{"compound": "diamond cubic Si", "space_group": "Fd-3m", "system": "Cu on Si's site, charge 0, spin 1/2, about Cs symmetry, nucleus: Si with 4 Si at 2.35 to 2.36 Å, 3.86 Å from the atom with the most spin, mean of 2 alike", "method": "HSE06", "remark": "not the lowest state that a search found; not HSE06's ground state; may be spin-contaminated; sensitive to the k-mesh; the isotropic part lacks core polarization", "²⁹Si principal hyperfine coupling constant (smallest in magnitude) [MHz]": -9.33, "intermediate-magnitude principal value of the ²⁹Si hyperfine tensor [MHz]": -9.83, "largest-magnitude principal value of the ²⁹Si hyperfine tensor [MHz]": -22.6}
{"compound": "bcc Mo(110) / Ca-terminated CrB-type CaSi(010) junction", "system": "lower crystal first, 15:6 ratio of surface cells, max. strain 0.5%, 19° between close-packed directions of adjacent crystals", "method": "PBEsol + Landauer transport", "remark": "the same calculation in r2SCAN missed its lab check on sharp joins of pure metals; an idealized interface; may not be converged; sensitive to the cell, as the crystal has few channels; a lower structure may exist", "specific resistance [fΩ m²]": 7.42, "average reflection probability R for electrons incident from the lower Mo side [%]": 91.9, "averaged electron reflection probability from the overlying CaSi side [%]": 50.8, "specific Landauer conductance (per unit area) [×10¹⁵ S/m²]": 0.09610}
{"compound": "amorphous Ga-Zn oxide (Ga:Zn = 1:5)", "system": "Zn atom (neighbours O at 1.94, 1.95, 1.98 and 2.02 Å; nearest metal Zn at 2.90 Å; 4.73 Å from the defect) at an O vacancy holding one H (charge 0; as H on metal; the missing O was bonded to 1 Ga and 3 Zn; nearest metals Ga at 1.6 Å, Zn at 2.0 Å, Zn at 2.1 Å, Zn at 2.8 Å and Ga at 3.2 Å)", "method": "LAK on r2SCAN geometries", "remark": "a learned potential made the glass; this form is never the stable one in HSE06", "s-orbital spin population in the atom's PAW sphere [electrons]": 0.002, "p-electron spin moment of the atom within its PAW sphere [electrons]": 0.002, "d-orbital spin population in the atom's PAW sphere [electrons]": 0.001}
{"compound": "transition state 1 in the aqueous-phase Ge–Sn scission of the GeSn model cluster Ge(OH)3-SnH3 by HF", "system": "3 further explicit waters, etchant at 1 mol/L, associative path; at this point: Ge-F forms", "method": "B3LYP-D4/C-PCM", "Ge–Sn distance to the leaving group [Å]": 2.610, "absolute value of the imaginary frequency [cm⁻¹]": 50, "incipient Ge–F bond length [Å]": 2.512, "entering group–reaction centre–leaving group angle [degrees]": 75}
{"compound": "monoclinic MoAl3", "space_group": "C2/m, monoclinic", "method": "rev-vdW-DF2", "maximum phonon frequency without LO-TO splitting [cm⁻¹]": 412, "zero-point energy [eV per atom]": 0.048, "molar vibrational entropy at 298 K (per mole of formula units) [J/(mol K)]": 91.5}
{"compound": "clean (110) surface of RuAl", "system": "C atom (bonded to 3 H and Pt, and to Ru of the surface) of intact adsorbed Pt(MeCp)Me3, surface coverage 1.00 nm⁻²", "method": "r2SCAN on r2SCAN+rVV10 geometries", "remark": "partly dissociated, with a bond stretched by over 18%; at best metastable, as a reacted form is lower", "atoms-in-molecules (AIM) charge on C in the ground state [e]": -0.28, "C Bader charge (core-hole state, incl. hole charge) [e]": -1.06, "adsorbate Bader electron gain in the core-hole state (overstates charge transfer)": 0.72}
{"compound": "reaction [Hf(C2H3O2)(OH)3(H2O)2](aq) ⇌ [Hf(C2H3O2)(OH)4(H2O)]⁻(aq) + H⁺(aq)", "system": "ligand, in any protonation state: acetate", "method": "DLPNO-CCSD(T)/CBS//B3LYP-D4 plus ωB97M-V/SMD solvation with no outer waters and a literature proton hydration energy", "remark": "the same calculation in ωB97M-V/SMD missed its lab check; the method's mean absolute error on like measurements is 4.4 log units", "pK_a at 25 °C": 8.1}
{"compound": "O_i in a-In-Ga-O (In:Ga = 1:5)", "system": "site where the 0 charge state forms a peroxide anion, each O coordinated to two Ga, at 1.91 and 2.04 Å for one O and 2.08 and 2.21 Å for the other", "method": "HSE06", "remark": "a learned potential made the glass; not checked against measurements, and a related check on crystals missed; the RPA puts such levels lower in energy; one site in one model; includes a lasting rearrangement of the glass", "(0/2-) CTL below the CBM [eV]": 1.21}
{"compound": "an isolated pair of neutral H and Mg atoms", "system": "lowest electronic state found, head-on collision, by centre-of-mass energy", "method": "scalar-relativistic CCSD(T)", "remark": "not checked against measurements", "classical turning point at 1000 eV [Å]": 0.0998}
{"compound": "dangling bond on an In atom bonded to two P and one O, close to the interface of In-terminated InP(001) with Al2O3", "system": "0.3 Å into the InP from interface 2, the lower cation-terminated (001) face of InP against Al2O3, Fermi level at the VBM of InP, against H2 molecules", "method": "r2SCAN", "remark": "one site in one model; the defect moves or rebonds away from this site; not checked against measurements", "formation energy starting from the H-saturated site, charge state q = +1 [eV]": -0.90}
{"compound": "BCl3 adsorbed on freestanding monolayer h-BN", "system": "molecularly adsorbed at 0.74 per nm²", "method": "r2SCAN+rVV10", "net charge of the adsorbed species by Bader partitioning [e]": -0.01, "vacuum level shift upon adsorption [eV]": 0.03}
{"compound": "hydroxylated monoclinic HfO2(-111), with 2.3 terminal OH and 2.3 bridging OH per nm²", "system": "surface Hf atom (bonded to 6 O, and to Cl of the adsorbate; 1.5 Å below the adsorbate-free surface's top heavy atom; one of 2 alike) beside reacted SiCl2 (split into ClSi (on Hf and O) and Cl (on Hf)), coverage 0.76 per nm²", "method": "r2SCAN on r2SCAN+rVV10 geometries", "remark": "other products may be lower", "atoms-in-molecules (AIM) charge on Hf in the ground state [e]": 2.65, "Hf Bader charge (core-hole state, incl. hole charge) [e]": 2.77, "range of initial-state Hf 4f7/2 core-level shifts among like atoms (max − min) [eV]": 0.18}
{"compound": "zinc-blende ZnSe", "system": "Li_{Zn} center, chemical potentials referenced to the elemental phases", "method": "rev-vdW-DF2 with HSE06 band edges", "remark": "not checked against measurements", "defect formation energy with EF halfway between the VBM and CBM [eV]": -0.48, "q minimizing the formation energy E_f(q) at EF = Eg/2 above the VBM [e]": -1}
{"compound": "low-density amorphous InGaZnO4 (4.75 g/cm³)", "system": "Ga atom (bonded to 4 O; 3.34 Å from the defect) at interstitial H (charge +1; as a hydroxyl; nearest metals Ga at 2.4 Å, Zn at 2.5 Å, Zn at 2.7 Å, Zn at 2.7 Å and Zn at 3.2 Å)", "method": "r2SCAN", "remark": "such values missed their lab check; a learned potential made the glass", "nuclear quadrupole coupling constant C_Q of ⁷¹Ga [MHz]": 14.4, "electric-field-gradient (EFG) asymmetry η": 0.40}
{"compound": "β-Si3N4(0001) with surface group densities of 6.0 nm⁻² (OH) and 6.0 nm⁻² (NH)", "system": "reaction N-H* + Ru(dmpd)2 → N-Ru(dmpd)* + Hdmpd (Ru(dmpd)2 = bis(2,4-dimethylpentadienyl)ruthenium), in-plane cell area 1.50 nm², pressure of the gas 10 Pa", "method": "transition-state theory on optB88-vdW//r2SCAN+rVV10", "remark": "r2SCAN+rVV10 missed its lab check on sticking probabilities; a higher saddle may lie on the way; the slab has a lower form; with estimated vibrations", "log10 of the net rate per site in s⁻¹ at 150 °C, for this reaction in the absence of competing ones": -15.3, "log10 of the net rate per site in s⁻¹ at 250 °C, for this reaction in the absence of competing ones": -12.6, "log10 of the net rate per site in s⁻¹ at 350 °C, for this reaction in the absence of competing ones": -10.7, "log10 of the net rate per site in s⁻¹ at 450 °C, for this reaction in the absence of competing ones": -9.3}
{"compound": "SiO2 on Si0.75Ge0.25(001) pseudomorphic to Si", "system": "Ge atom (bonded to 3 Si at 2.43 to 2.65 Å and 1 Ge at 2.46 Å; 2.0 Å from the defect's centre; 5.8 Å into the Si0.75Ge0.25 from the interface) at a Si vacancy (charge -1; spin moment 1 μB; 4.8 Å into the Si0.75Ge0.25 from the interface) in a stack", "method": "HSE06", "remark": "one small model of the interface; the alloy is an ordered stand-in", "ground-state IAO charge of Ge [e]": -0.06}
{"compound": "reaction IrF6(g) + e⁻ → IrF5⁻(g) + F(g)", "method": "ωB97M-V//ωB97X-D3(BJ)", "remark": "not checked against measurements; far from the other functionals; includes a large, rough spin-orbit shift", "thermochemical threshold at 0 K [eV]": -2.22}
{"compound": "amorphous Al2O3 surface bearing 7.2 OH groups per nm²", "system": "reaction O-H* + MoO2Cl2 → O-MoO2Cl* + HCl at a full inhibitor layer of HCOOH (bound by HCOOH + OH* → CHO2* + H2O; 4.5 per nm²), less one molecule per cell,, in-plane cell area 1.11 nm², pressure of the gas 10 Pa", "method": "transition-state theory on rev-vdW-DF2//r2SCAN+rVV10", "remark": "not checked against measurements; an unconfirmed saddle; one patch of a glass that a learned potential made; the slab has a lower form; with estimated vibrations", "log10 of the net rate per site in s⁻¹ at 250 °C, for this reaction in the absence of competing ones": -5.7, "log10 of the net rate per site in s⁻¹ at 400 °C, for this reaction in the absence of competing ones": -4.5, "log10 of the net rate per site in s⁻¹ at 550 °C, for this reaction in the absence of competing ones": -3.7}
{"compound": "SiF3CH3* dissociation to SiF2CH3* + F* at the (111) surface of iridium", "method": "RPBE//rev-vdW-DF2", "remark": "the reactant is unbound in this method, so this means little", "forward activation barrier from the adsorbed reactant [eV]": 1.51}
{"compound": "amorphous mixed oxide of indium, gallium and zinc in the atomic proportions 2:1:1", "system": "O atom (bonded to 4 In; 3.66 Å from the defect) at interstitial H (charge +1; as a hydroxyl; nearest metals Ga at 2.5 Å, Zn at 2.6 Å, In at 2.7 Å, Zn at 2.8 Å and In at 3.0 Å)", "method": "r2SCAN", "remark": "not checked against measurements; a learned potential made the glass; includes a lasting rearrangement of the glass; without the cell's charged background, about 0.2 eV higher per unit of positive charge; with the core hole its sign may differ", "O 1s binding energy shift in the initial-state approximation, relative to the O mean in the pristine film [eV]": -0.02, "initial-state contribution to the O 1s binding energy shift, referenced to the same atom with no defect present [eV]": 0.21}
{"compound": "Σ9 (221)[1-10] symmetric tilt grain boundary in bcc Fe", "method": "r2SCAN", "remark": "r2SCAN probably overstates its magnetism", "largest interstitial void radius, measured to the nearest nucleus [Å]": 1.86}
{"compound": "VO(NH2) → VO + NH2 (gas phase)", "method": "CCSD(T)//ωB97X-D3(BJ)", "remark": "not checked against measurements; some of this molecule's thresholds have a large triples correction", "ΔE_diss(0 K) [eV]": 3.41}
{"compound": "gaseous NHF⁺", "system": "cation of: fluorohydridonitrogen", "method": "ωB97M-V//ωB97X-D3(BJ)", "remark": "a ground state's spin is unsure", "ground-state multiplicity": 1}
{"compound": "free-standing monolayer 1H-MoS2 with O in place of one S of the upper face", "system": "in a periodic sheet of 81 atoms", "method": "HSE06-D3(BJ) on r2SCAN+rVV10 geometries", "calculated gap between the filled and empty levels at Γ [eV]": 2.12}
{"compound": "the gas-phase dissociative electron attachment e⁻ + BH(AsH3) → B(AsH3) + H⁻", "method": "PBE0-D3(BJ)//ωB97X-D3(BJ)", "remark": "not checked against measurements; a ground state's spin is unsure; a species has a lower, rearranged form; the neutral has a lower form", "thermochemical threshold at 0 K [eV]": 3.13}
{"compound": "aqueous cleavage of the Si-Si bond of SiH(OH)-SiH2 in the ring SiH(OH)(SiH2)3 (a cluster model of amorphous silicon) by OH⁻", "system": "3 additional explicit water molecules, 1 M etchant, associative mechanism", "method": "DLPNO-CCSD(T)/CBS//B3LYP-D4 plus ωB97M-V/SMD solvation", "remark": "this method missed its lab check", "Gibbs free energy barrier at 25 °C (largest rise from the reactants or any preceding minimum) [kJ mol⁻¹]": 57.7, "common logarithm of the transition-state theory (TST) rate per bond per second in 1 molar etchant at 25 °C": 2.7}
{"compound": "amorphous ZrSiO4", "system": "reaction Zr-O + H2O → Zr-OH + H-O of one molecule with one Zr-O bond, at one 2.09 Å bond picked for a low transition state, with the attacked Zr bonded to 5 O, and the leaving O to 3 Zr at angles of 98° and 149° to the bond, before the molecule comes", "method": "r2SCAN+rVV10", "remark": "a learned potential made the glass", "QTAIM charge of the attacked Zr center [e]": 2.64, "net Bader charge on the departing O [e]": -1.30}
{"compound": "amorphous SiO2 surface bearing 4.1 OH groups per nm²", "system": "reaction O-H* + CoCp2 → O-Co(C5H5)* + CpH (CoCp2 = bis(cyclopentadienyl)cobalt), 1.45 nm² surface unit cell", "method": "rev-vdW-DF2//r2SCAN+rVV10", "remark": "not checked against measurements; one patch of a glass that a learned potential made; other bonds change too; the slab has a lower form", "reaction energy with the products still adsorbed, referenced to the separated reactants [eV]": -0.50}
{"compound": "gaseous NbI3⁺", "system": "doublet, cation of: niobium triiodide", "method": "ωB97X-D3(BJ)", "Hirshfeld atomic charge of Nb [e]": 0.59, "Hirshfeld charge q(I) per atom [e]": 0.14, "spin population (Hirshfeld) of the niobium atom": 1.04, "Hirshfeld ρs per I atom": -0.01}
{"compound": "tetragonal Cu2HgSnTe4", "space_group": "I-42m, tetragonal", "system": "geometry optimized at the r²SCAN level", "method": "r2SCAN", "remark": "without dispersion, so weakly bound layers or chains may lie too far apart; its Fermi surface is small, so slight doping could change this greatly; it has a gap, or nearly one, in some functional, so may be no metal", "areal ballistic conductance for transport normal to the (001) plane [×10¹⁵ S/m²]": 0.00781, "areal ballistic conductance for transport normal to the (100) plane [×10¹⁵ S/m²]": 0.00823, "areal ballistic conductance for transport normal to the (110) plane [×10¹⁵ S/m²]": 0.00848, "areal ballistic conductance for transport normal to the (101) plane [×10¹⁵ S/m²]": 0.00831, "areal ballistic conductance for transport normal to the (111) plane [×10¹⁵ S/m²]": 0.00847}
{"compound": "the aqueous conversion of [Zn(HO2)3(H2O)2]⁻ (trigonal bipyramidal, singlet, ligand bound by 3 O, protonated at O ×3) to [Zn(HO2)2(H2O2)(OH)]⁻ (tetrahedral, singlet, ligand bound by 2 O and 1 OH, protonated at O ×3 and coordinated O)", "system": "balanced by liquid water; ligand, in any protonation state: peroxide", "method": "r2SCAN-D4/SMD//B3LYP-D4 with no outer waters", "remark": "not checked against measurements", "standard-state Gibbs free energy change (25 °C) [kJ mol⁻¹]": -5.7}
{"compound": "bare Ru(0001) surface", "system": "reaction [C5H5N]* + Ru(PhEt)(Et-chd) → [C5H5N]Ru(PhEt)* + Et-chd (Ru(PhEt)(Et-chd) = (1-ethyl-1,4-cyclohexadiene)(ethylbenzene)ruthenium) at a full inhibitor layer of pyridine (bound by pyridine → pyridine*; 2.5 per nm²), less one molecule per cell,, 1.57 nm² surface unit cell", "method": "optB88-vdW//r2SCAN+rVV10", "remark": "not checked against measurements; from a constrained structure, not a true saddle; its electronic state is in doubt", "transition-state energy relative to the separated reactants [eV]": 0.44, "energy barrier with respect to the adsorbed state [eV]": 1.81}